Simulation summary

MACE-MPA-0 (machine-learned potential) gives NbTaW<sub>5</sub> (space group Fmm2, orthorhombic) a bulk elastic modulus of 327 GPa.
rVV10 predicts that TiPt2Se3Te3 (space group P3m1) (on the lattice of HfPt2Se3Te3) has a bulk elastic modulus of 37 GPa.
HSE06 gives AuHgSc (space group P-62m, hexagonal) a bulk elastic modulus of 100 GPa.
PET-OMat-S (machine-learned potential) gives CoIn<sub>8</sub>Y<sub>2</sub> (space group P4/mmm, tetragonal) (with the lattice vectors of Sc<sub>2</sub>CoIn<sub>8</sub>) a bulk elastic modulus of 76 GPa.
PET-OMat-S (machine-learned potential) gives Cu<sub>3</sub>S<sub>5</sub>SeY<sub>3</sub> (space group P31m, trigonal) a bulk elastic modulus of 73 GPa.
PET-OMat-S (machine-learned potential) predicts that cubic perovskite lithium metatantalate has a bulk elastic modulus of 197 GPa. Experimentally, LiTaO3 (R3c) has a bulk modulus of 125.9 GPa (single crystal, 298 K, constant E, Reuss value from measured single-crystal elastic constants).
PBEsol gives Ge<sub>2</sub>InTe<sub>3</sub> (space group Immm, orthorhombic) a bulk elastic modulus of 51 GPa.
MACE-MPA-0 (machine-learned potential) gives Co<sub>2</sub>FeGe<sub>4</sub> (space group C2/m, monoclinic) a bulk elastic modulus of 84 GPa.
PET-OMat-S (machine-learned potential) gives Co<sub>3</sub>CuNi<sub>2</sub> (space group Amm2, orthorhombic) a bulk elastic modulus of 190 GPa.
PBEsol predicts that antifluorite magnesium methanide has a bulk elastic modulus of 96 GPa. Measurements on it find a bulk modulus of 87 GPa (cubic).
PET-MAD-S 1.6+D3(BJ) (machine-learned potential) predicts that C<sub>8</sub>H<sub>6</sub>Br<sub>2</sub>N<sub>2</sub> (space group Pca2<sub>1</sub>, orthorhombic) has a bulk elastic modulus of 9 GPa.
PET-OMat-S (machine-learned potential) gives BiIrNiSbSr (space group P4/nmm, tetragonal) a bulk elastic modulus of 80 GPa.
r2SCAN predicts that Ru4PtGa5 (space group P4/mmm) has a bulk elastic modulus of 219 GPa.
PBEsol gives Al<sub>3</sub>CuP<sub>2</sub>S<sub>2</sub> (space group P-4m2, tetragonal) a bulk elastic modulus of 89 GPa.
HSE06 gives LaMg<sub>2</sub>O<sub>6</sub>Ta (space group R-3, rhombohedral) a bulk elastic modulus of 163 GPa.
SevenNet-0 (machine-learned potential) predicts that BiInS<sub>2</sub> (space group C2/m, monoclinic) has a bulk elastic modulus of 43 GPa.
Stillinger-Weber (force field) gives HgZn7S7Se (space group P3m1) a bulk elastic modulus of 76 GPa.
r2SCAN+D3(BJ) predicts that CH<sub>7</sub>Ga<sub>3</sub>O (space group P-1, triclinic) has a bulk elastic modulus of 5 GPa.
MACE-MPA-0 (machine-learned potential) gives CrTa<sub>5</sub> (space group P-3m1, trigonal) a bulk elastic modulus of 209 GPa.
PET-OMAD-S (machine-learned potential) gives Au<sub>4</sub>Hg<sub>2</sub>Y (space group I4/mmm, tetragonal) a bulk elastic modulus of 115 GPa.
rigid-ion Morse (force field) gives Ba4Zr3O10 (space group I4/mmm) a bulk elastic modulus of 142 GPa.
PET-OMAD-S (machine-learned potential) predicts that CMg<sub>2</sub>NTi<sub>4</sub> (space group P-3m1, trigonal) has a bulk elastic modulus of 94 GPa.
SevenNet-0 (machine-learned potential) predicts that Si3Ge2Sn (space group I-4m2) has a bulk elastic modulus of 62 GPa.
r2SCAN gives GdGePt<sub>3</sub> (space group P4mm, tetragonal) (with the lattice vectors of ScPt<sub>3</sub>Ge) a bulk elastic modulus of 149 GPa.
SOGGA predicts that SeZr (space group P6<sub>3</sub>/mmc, hexagonal) has a bulk elastic modulus of 135 GPa.
PBEsol predicts that ordered Cd<sub>0.75</sub>Mg<sub>0.25</sub>Se (space group R3m, rhombohedral) has a bulk elastic modulus of 51 GPa.
r2SCAN predicts that Al<sub>5</sub>Ni<sub>6</sub>Si (space group Cmmm, orthorhombic) has a bulk elastic modulus of 182 GPa.
PBEsol predicts that Pd4AuAgSn4 (space group Pm) has a bulk elastic modulus of 120 GPa.
PBEsol gives GaMoRh<sub>6</sub> (space group P4/mmm, tetragonal) a bulk elastic modulus of 274 GPa.
MACE-MPA-0 (machine-learned potential) predicts that Na2FeSnSe4 (space group I-4) (remark: not the ground state) has a bulk elastic modulus of 23 GPa.
PBEsol gives Cr<sub>5</sub>TlV<sub>6</sub> (space group Immm, orthorhombic) a bulk elastic modulus of 213 GPa.
r2SCAN predicts that Pd<sub>12</sub>Re (space group Im-3, cubic) has a bulk elastic modulus of 177 GPa.